Simulation summary

With r2SCAN, we obtain for trigonal In3Ga3P2As4 (space group P3m1) a calculated Eg (direct) of 0.434 eV.
Calculations on tetragonal CrTaF6 (chromium tantalum fluoride) (space group I4/mmm) with PBEsol yield a unit cell dimension a of 5.820 angstrom, a c-axis lattice parameter of 8.236 angstrom, a ρ of 4.131 g cm⁻³ and an average nearest-neighbor distance ⟨dNN⟩ of 1.977 angstrom.
Calculations on Sr2BiSbO6 (space group R-3) with PET-MAD-S 1.6 (machine-learned potential) yield a V/N of 14.8 Å³/atom.
Calculations on trigonal CsCdCoH6 (cesium cadmium cobalt hydride) (space group P312) (P = 9 GPa) with r2SCAN yield a V/N of 11.4 Å³/atom.
Calculations on tetragonal CoPd4Zn intermetallic (space group P4/mmm) (P = 3 GPa) with r2SCAN (remark: doubtful: the cell isn't fully relaxed) yield a V/N of 13.8 Å³/atom.
Calculations on tetragonal La3Ni2 intermetallic (space group I4/mmm) with PBEsol yield a calculated E_gap of 0.00 eV.
With HSE06, we obtain for cubic ZrAu2Al intermetallic (space group Fm-3m) a formation enthalpy of -0.59 eV atom⁻¹.
Calculations on Nb2WCo5Ni4 (space group Pmm2) with v2-sregTM (remark: doubtful) yield a maximum spin magnetic moment on a single atom of 0.533 Bohr magnetons.